[B3LYP-D4/C-PCM] intermediate in the aqueous cleavage of the Si-H bond of Si(SiH3)(SnH3)(OH)-H (a cluster model of SiGeSn) by F⁻, 3 further explicit waters, etchant at 1 mol/L, associative path; at this point: adduct: Si–H distance to the leaving group = 1.541 Å, new-bond length d(Si–F) = 1.826 Å, entering group–reaction centre–leaving group bond angle = 175 °
[B3LYP-D4/C-PCM] intermediate in the aqueous oxidation of the Si-H bond of SiH2(GeH3)-H (a cluster model of SiGe) by peracetic acid with HF, 3 further explicit waters, etchant at 1 mol/L, its parts already together, multistep oxidation; at this point: adduct: Si–H distance to the leaving group = 1.491 Å, new-bond length d(Si–O) = 2.031 Å, entering group–reaction centre–leaving group bond angle = 78 °
[ωB97X-D3(BJ)] gas-phase redistribution reaction SiH2(CH3)2 + SiH4 → 2 SiH3CH3: new Si–H bond length in the product = 1.49 Å, Mayer bond order of the new Si-H bond in the product = 0.95, new Si–C bond length in the product = 1.87 Å, Mayer bond order of the new Si-C bond in the product = 1.10, Hirshfeld charge of the silicon atom in the product = 0.31 e
[ωB97X-D3(BJ)] homogeneous gas reaction in which IrH(PF3)3 oxidatively adds SiH2Cl2 to afford IrH2(SiHCl2)(PF3)3: interatomic distance of the former Si–H bond in the product = 2.62 Å, MBO(Si···H) for the cleaved bond in the product = 0.10, new Ir–Si bond length in the product = 2.37 Å, Mayer bond order of the new Ir-Si bond in the product = 0.76, new Ir–H bond length in the product = 1.62 Å, Mayer bond order of the new Ir-H bond in the product = 0.74
[ωB97X-D3(BJ)] gas-phase oxidative addition Ir(EtCp) + SiHCl3 → IrH(SiCl3)(EtCp) (remark: an atom bridges the metal and another atom in the product): interatomic distance of the former Si–H bond in the product = 2.47 Å, MBO(Si···H) for the cleaved bond in the product = 0.10, new Ir–Si bond length in the product = 2.22 Å, Mayer bond order of the new Ir-Si bond in the product = 1.09, new Ir–H bond length in the product = 1.60 Å, Mayer bond order of the new Ir-H bond in the product = 0.84
[ωB97X-D3(BJ)] the transition state of the gas-phase reaction MoH2Cp2 + Si(NH2)(OSiH3)3 → MoH(NH2)Cp2 + SiH(OSiH3)3, singlet path; second reactant: a molecular model of an amino group on oxide; surface modeled: silicon oxynitride: forming Si–H bond length = 1.53 Å, Mayer bond index for the forming Si-H bond = 0.69
[B3LYP-D4/C-PCM] second transition state in the aqueous cleavage of the Si-H bond of SiH(GeH3)(OH)-H (a cluster model of SiGe) by HF, 3 further explicit waters, etchant at 1 mol/L, associative path; at this point: Si-H breaks and H transfer: Si–H distance to the leaving group = 1.741 Å, absolute value of the imaginary frequency = 938 cm-1
[B3LYP-D4/C-PCM] intermediate in the aqueous cleavage of the Si-H bond of Si(SiH3)(OH)2-H (a cluster model of silicon) by HF2⁻ with NH4⁺, 3 further explicit waters, etchant at 1 mol/L, its parts already together, associative path; at this point: adduct: Si–H distance to the leaving group = 1.485 Å, new-bond length d(Si–F) = 1.851 Å, entering group–reaction centre–leaving group bond angle = 86 °